{"formula": "ZnGeAsSb", "sg": "#9", "xc": "PBEsol", "remark": "without LO-TO splitting", "highest-frequency Γ mode without LO–TO splitting [cm^-1]": 254}
{"formula": "CaAuSi3", "sg": "I4mm", "case": "on the lattice of CaCuSi3", "xc": "r2SCAN", "remark": "doubtful", "ωp ∥ c [eV]": 3.058, "c-axis resistivity–mean free path product [10⁻¹⁶ Ω m²]": 42.85}